{"compound": "the gas-phase dissociative ionization e⁻ + RuH2(CO)3 → RuH2(CO)2⁺ (rearranged) + CO + 2 e⁻", "method": "PBE0-D3(BJ)//ωB97X-D3(BJ)", "remark": "not checked against measurements", "thermochemical threshold energy at 0 K [eV]": 9.87}
{"compound": "the gas-phase ion-pair formation e⁻ + CH2FCH=CH2 → CHFCHCH2⁺ + H⁻ + e⁻", "system": "parent molecule: 3-fluoropropene", "method": "r²SCAN-D4//ωB97X-D3(BJ)", "remark": "not checked against measurements", "thermochemical threshold energy at 0 K [eV]": 10.56}
{"compound": "gas-phase dissociative ionization e⁻ + TiCp(NH2) → TiCp⁺ + NH2 + 2 e⁻", "method": "PBE0-D3(BJ)//ωB97X-D3(BJ)", "remark": "not checked against measurements", "thermochemical threshold energy at 0 K [eV]": 9.64}
{"compound": "gas-phase dissociative electron attachment e⁻ + InMe2(OiPr) → InMe(OiPr)⁻ + CH3", "method": "PBE0-D3(BJ)//ωB97X-D3(BJ)", "remark": "not checked against measurements", "thermochemical threshold energy at 0 K [eV]": 0.85}
{"compound": "the gas-phase dissociative electron attachment e⁻ + BCl2(NMe2) → BCl2 + NMe2⁻", "method": "PBE0-D3(BJ)//ωB97X-D3(BJ)", "remark": "not checked against measurements", "thermochemical threshold energy at 0 K [eV]": 4.79}
{"compound": "gas-phase dissociative ionization e⁻ + InCl(NMe2)2 → In(NMe2)2 + Cl⁺ + 2 e⁻", "method": "B2GP-PLYP-D3(BJ)//ωB97X-D3(BJ)", "remark": "not checked against measurements", "thermochemical threshold energy at 0 K [eV]": 16.87}
{"compound": "gas-phase dissociative ionization e⁻ + Te(NMe2) → Te⁺ + NMe2 + 2 e⁻", "method": "PBE0-D3(BJ)//ωB97X-D3(BJ)", "remark": "not checked against measurements", "thermochemical threshold energy at 0 K [eV]": 10.87}
{"compound": "the gas-phase ion-pair formation e⁻ + ZrCl3I → ZrCl2I⁺ + Cl⁻ + e⁻", "method": "ωB97M-V//ωB97X-D3(BJ)", "remark": "not checked against measurements", "thermochemical threshold energy at 0 K [eV]": 9.01}
{"compound": "the gas-phase dissociative electron attachment e⁻ + EtSH → C2H5 + SH⁻", "system": "parent molecule: ethanethiol", "method": "ωB97M-V//ωB97X-D3(BJ)", "remark": "not checked against measurements", "thermochemical threshold energy at 0 K [eV]": 0.87}
{"compound": "gas-phase dissociative electron attachment e⁻ + SeMeBr → SeBr + CH3⁻", "method": "CCSD(T)//ωB97X-D3(BJ)", "remark": "not checked against measurements", "thermochemical threshold energy at 0 K [eV]": 2.49}
{"compound": "the gas-phase dissociative electron attachment e⁻ + CoCl2(OH2) → CoCl2⁻ + H2O", "method": "r²SCAN-D4//ωB97X-D3(BJ)", "remark": "not checked against measurements", "thermochemical threshold energy at 0 K [eV]": -1.85}
{"compound": "electron-induced dipolar dissociation of gaseous SiF3O into O⁻ and SiF3⁺", "method": "B2GP-PLYP-D3(BJ)//ωB97X-D3(BJ)", "remark": "not checked against measurements", "thermochemical threshold energy at 0 K [eV]": 12.58}
{"compound": "the gas-phase ion-pair formation e⁻ + SrMe2 → SrMe⁺ + CH3⁻ + e⁻", "method": "PBE0-D3(BJ)//ωB97X-D3(BJ)", "remark": "not checked against measurements", "thermochemical threshold energy at 0 K [eV]": 7.12}
{"compound": "gas-phase I⁺ formation via e⁻ + NbI → Nb + I⁺ + 2e⁻", "method": "CCSD(T)//ωB97X-D3(BJ)", "remark": "not checked against measurements; includes a large, rough spin-orbit shift", "thermochemical threshold energy at 0 K [eV]": 13.42}
{"compound": "gas-phase SiCl2⁺ production via e⁻ + SiCl2(NCO) → SiCl2⁺ + NCO + 2e⁻", "method": "r²SCAN-D4//ωB97X-D3(BJ)", "remark": "not checked against measurements", "thermochemical threshold energy at 0 K [eV]": 12.69}
{"compound": "gas-phase dissociative electron attachment e⁻ + GeH2(tBu) → GeH(tBu)⁻ + H", "method": "r²SCAN-D4//ωB97X-D3(BJ)", "remark": "not checked against measurements", "thermochemical threshold energy at 0 K [eV]": 1.41}
{"compound": "the gas-phase dissociative ionization e⁻ + TaF5(NH3) → TaF5 + NH3⁺ + 2 e⁻", "method": "B2GP-PLYP-D3(BJ)//ωB97X-D3(BJ)", "remark": "not checked against measurements", "thermochemical threshold energy at 0 K [eV]": 11.41}
{"compound": "gas-phase dissociative ionization e⁻ + Sc(vinyl)Cl2 → Sc(vinyl)Cl⁺ + Cl + 2 e⁻", "method": "CCSD(T)//ωB97X-D3(BJ)", "remark": "not checked against measurements", "thermochemical threshold energy at 0 K [eV]": 11.71}
{"compound": "the gas-phase dissociative ionization e⁻ + HfClBr2 → HfClBr⁺ + Br + 2 e⁻", "method": "r²SCAN-D4//ωB97X-D3(BJ)", "remark": "not checked against measurements", "thermochemical threshold energy at 0 K [eV]": 12.03}
{"compound": "the gas-phase ion-pair formation e⁻ + NiH(dmap) → NiH⁻ + dmap⁺ (rearranged) + e⁻", "system": "dmap: 1-dimethylamino-2-propoxo", "method": "ωB97M-V//ωB97X-D3(BJ)", "remark": "not checked against measurements; a ground state's spin is unsure", "thermochemical threshold energy at 0 K [eV]": 8.04}
{"compound": "the gas-phase dissociative ionization e⁻ + GeH3Me → GeH2Me + H⁺ + 2 e⁻", "method": "B2GP-PLYP-D3(BJ)//ωB97X-D3(BJ)", "remark": "not checked against measurements", "thermochemical threshold energy at 0 K [eV]": 17.11}
{"compound": "loss of O⁻ from IrOCl4 on gas-phase electron attachment to leave neutral IrCl4", "method": "PBE0-D3(BJ)//ωB97X-D3(BJ)", "remark": "not checked against measurements", "thermochemical threshold energy at 0 K [eV]": 1.56}
{"compound": "the gas-phase dissociative ionization e⁻ + AlMe → Al + CH3⁺ + 2 e⁻", "method": "B2GP-PLYP-D3(BJ)//ωB97X-D3(BJ)", "remark": "not checked against measurements", "thermochemical threshold energy at 0 K [eV]": 12.74}
{"compound": "the gas-phase dissociative ionization e⁻ + Si(OMe) → Si + OCH3⁺ (rearranged) + 2 e⁻", "method": "B2GP-PLYP-D3(BJ)//ωB97X-D3(BJ)", "remark": "not checked against measurements", "thermochemical threshold energy at 0 K [eV]": 11.72}
{"compound": "gas-phase dissociative electron attachment e⁻ + MoCp(NH2)2 → Mo(NH2)2 + Cp⁻", "method": "B2GP-PLYP-D3(BJ)//ωB97X-D3(BJ)", "remark": "not checked against measurements; a ground state's spin is unsure", "thermochemical threshold energy at 0 K [eV]": 1.73}
{"compound": "dissociative electron ionisation of an isolated CH2ClI molecule into CH2Cl⁺, atomic iodine and 2 outgoing electrons", "method": "ωB97M-V//ωB97X-D3(BJ)", "thermochemical threshold energy at 0 K [eV]": 10.69}
{"compound": "gas-phase dissociative ionization e⁻ + MoCl3(OiPr) → MoCl2(OiPr) + Cl⁺ + 2 e⁻", "method": "PBE0-D3(BJ)//ωB97X-D3(BJ)", "remark": "not checked against measurements", "thermochemical threshold energy at 0 K [eV]": 16.40}
{"compound": "the gas-phase dissociative ionization e⁻ + InO(OH) → In(OH)⁺ + O + 2 e⁻", "method": "B2GP-PLYP-D3(BJ)//ωB97X-D3(BJ)", "remark": "not checked against measurements", "thermochemical threshold energy at 0 K [eV]": 11.49}
{"compound": "dissociative electron ionisation of an isolated CrOF4 molecule into CrOF3⁺, atomic fluorine and 2 outgoing electrons", "method": "r²SCAN-D4//ωB97X-D3(BJ)", "remark": "not checked against measurements", "thermochemical threshold energy at 0 K [eV]": 13.17}
{"compound": "gas-phase dissociative ionization e⁻ + InMe2(SiCl3) → InMe2 + SiCl3⁺ + 2 e⁻", "method": "ωB97M-V//ωB97X-D3(BJ)", "remark": "not checked against measurements", "thermochemical threshold energy at 0 K [eV]": 10.62}
{"compound": "THF-loss channel leading to Ni(CO)2⁻ in gas-phase DEA to Ni(CO)2·THF", "system": "thf: tetrahydrofuran", "method": "PBE0-D3(BJ)//ωB97X-D3(BJ)", "remark": "not checked against measurements; the double hybrid and the other functionals disagree", "thermochemical threshold energy at 0 K [eV]": 0.06}
{"compound": "the gas-phase dissociative ionization e⁻ + HfMe(NMe2)2 → Hf(NMe2)2⁺ + CH3 + 2 e⁻", "method": "ωB97M-V//ωB97X-D3(BJ)", "remark": "not checked against measurements", "thermochemical threshold energy at 0 K [eV]": 8.79}